DFT results

Pd4ZrHf2Si4 (Immm) / r2SCAN / formation energy: -0.90 eV/atom
Sn3TiSAsSe6 (Cm), far pair / BEEF-vdW (remark: doubtful: it includes the strain energy of another functional's geometry) / interaction energy of the pair (negative for attraction): 0.018 eV
Ca7CuPt2O12 (C2) / HSE06 (remark: doubtful) / calculated widest gap near the Fermi level: 3.167 eV
SnAg5Pd6 (P2/m), neutral palladium on the silver site (Pd_Ag) (next to 2 Ag, 8 Pd and 2 Sn), 24-atom cell / HSE06 / density of states within about 0.4 eV of the Fermi level: 0.227 states/eV per atom
AlCo3Hf2 (P63/mmc) / PBEsol / lowest optical phonon at the zone centre (negative if imaginary): 51.50 cm⁻¹
Fe13Ge3 (Pm-3m), copper dopant on a germanium site (Cu_Ge), 1 in 6 / r2SCAN+rVV10 / substitution energy: 0.67 eV
BeP2 (C2/c), lithium dopant on a phosphorus site (Li_P) (site 4 of 5), 1 in 32 / r2SCAN+D4+SOC / substitution energy: 1.97 eV
SnVS4 (P21/c), neutral vanadium-site vacancy (v_V), 24-atom cell, from the pure elements / PBEsol / formation energy: 2.93 eV
V2S3 (R-3c), (10-11) surface plane, 7.0 Å film / r2SCAN (remark: doubtful: so small a gap may close between the k-points) / calculated band gap: 0.05 eV
GaCu2Y3Mg3 (P-62m) / r2SCAN (remark: doubtful) / density of states within about 0.2 eV of the Fermi level: 0.617 states/eV per atom
Hf3TiS5Se3, neutral Se vacancy (site 3 of 3) in a sheet, 36-atom cell / HSE06 (remark: doubtful: a missing or small moment may come from starting with too little spin, or none) / ionization potential: 5.13 eV
Ga3Fr2 (Fmmm), tin dopant on a gallium site (Sn_Ga) (5-fold site), 1 in 18 / r2SCAN / substitution energy: 0.37 eV
MnMo2V6 (C2/m), (001) surface plane, 12.6 Å film / HSE06 / work function: 3.55 eV
NiSi (Pmmn), Mn substituting for Si, 1 in 16 / MACE-MPA-0 (machine-learned potential) (remark: doubtful: it relaxed to a cell whose proportions differ from the given one's by over 8%) / substitution energy: 0.94 eV
Al5Ni2Zr (C2/m) / HSE06 / density of states within about 0.4 eV of the Fermi level: 0.200 states/eV per atom
Zn2BeSe2Te (P3m1), (11-20) surface plane, 9.9 Å film / SCAN+rVV10 / electron affinity: 3.53 eV
Ta4N5 (I4/m) / EV93 / density of states within about 0.2 eV of the Fermi level: 0.170 states/eV per atom
InPd2 (Pnma) / r2SCAN / density of states within about 0.4 eV of the Fermi level: 0.385 states/eV per atom
ZnAu4LaMg2 (R-3m), (11-20) surface plane, 11.3 Å film / r2SCAN+D3(BJ)-ATM (remark: doubtful: it includes the strain energy of another functional's geometry) / surface energy: 1.11 J/m2
SnNiCoZr (F-43m), (110) surface plane, 11.0 Å film / PBEsol / work function: 4.02 eV
Sn4Ni4Ca3 (I-43m), neutral nickel-site vacancy (V_Ni), 33-atom cell, from the pure elements / PET-OMat-S (machine-learned potential) / formation energy: 0.75 eV
ScSbO4 (I41md), germanium dopant on an antimony site (Ge_Sb), 1 in 4 / AM05 (remark: doubtful: the moment doesn't fit the electron count, so bands are partly filled on this k-mesh) / net spin moment of the cell: 0.884 μB / largest spin moment on one atom: 0.180 μB
Mg3Se2Te (Cc), (010) surface plane, 13.0 Å film / PBEsol / calculated smallest direct gap: 2.479 eV
SnNiSb2 (P3m1), (11-20) surface plane, 6.1 Å film / BLYP / surface energy: 0.27 J/m2